Calculations on V_O defect in the interface region of a-ZrO2 on a-Al2O3 (1.9 Å into the amorphous Al2O3 from interface 1, total charge +2, reaction: H in the O vacancy + H on a nearby anion → the vacancy + H2) with DFT-r2SCAN (remark: one path at one site in one model; an end point may not be fully relaxed; the products have a lower arrangement; not checked against measurements) yield a reverse barrier of 0.08 eV.

Calculations on a hydroxyl's O at interstitial H (charge +1) in amorphous In-Ga-Zn oxide (In:Ga:Zn = 1:1:2) with HSE06 on r2SCAN geometries (remark: such values missed their lab check; a learned potential made the glass; some sites include a lasting rearrangement of the glass) yield a 3-site mean of the magnitude of C_Q = eQV_zz/h for O-17 bound to 1 In and 1 Ga of 6.51 MHz, a mean ¹⁷O abs(C_Q), 3 sites bonded to 1 In, 1 Ga and 1 Zn of 5.36 MHz, a 9-site mean of the magnitude of C_Q = eQV_zz/h for O-17 bound to 1 In and 2 Zn of 4.97 MHz and a magnitude of the ¹⁷O quadrupole coupling constant C_Q (e²qQ/h), mean of 3 sites bonded to 3 Zn of 5.82 MHz.